Simulation summary

formula & space group & system & method & calculated least direct gap [eV] & experiment \\
\hline
B4 ZnO & - & r2SCAN-optimized structure & CAM-B3LYP & 5.60 & band gap 3.2 eV (300 K) \\
alpha-SnO & P4/nmm & - & r²SCAN0 & 3.65 & smallest direct gap 2.5 eV \\